[WC] NaCl-type gallium nitride (remark: doubtful: it includes the strain energy of another functional's geometry): relative energy vs. the wurtzite polymorph = 438.5 meV per atom